DFT results

Q: What does rev-vdW-DF2//r²SCAN+rVV10 give for the reaction O-H* + MoF6 → O-MoF5* + HF (with that O pulled off the surface) on hydroxylated monoclinic HfO2(-111), with 2.3 terminal OH and 2.3 bridging OH per nm² (1.31 nm² cell) (remark: not checked against measurements)?
A: The overall reaction energy, separated reactants to separated products is -2.23 eV.

Task: estimate the optB88-vdW//r²SCAN+rVV10 result for the reaction O-H* + Ru(EtCp)2 → O-Ru(EtCp)* + EtCpH (Ru(EtCp)2 = bis(ethylcyclopentadienyl)ruthenium) at a full inhibitor layer of (tert-butyl)(dimethylamino)dimethylsilane (bound by SiMe2(tBu)(NMe2) + H* → SiC6H15* + C2H7N; 2.1 per nm²) on a-SiO2 (4.1 OH/nm²) (1.45 nm² surface unit cell) (remark: not checked against measurements; one patch of a glass that a learned potential made; the slab has a lower form).
Answer: reaction energy from the separated reactants to the adsorbed products 1.13 eV

Q: What does rev-vdW-DF2//r²SCAN+rVV10 give for the reaction [C3H4F3S]* + MoO2Cl2 → Cl* + [C3H4F3S]MoO2Cl at a full inhibitor layer of CF3C2H4SH (bound by CF3C2H4SH → C3H4SF3* + ½ H2; 5.6 per nm²) on clean TiN(100) surface (1.78 nm² surface unit cell) (remark: not checked against measurements; in the adsorbed product the ligand only bridges to the surface; other bonds change too)?
A: The reaction energy from the separated reactants to the adsorbed products is -0.08 eV.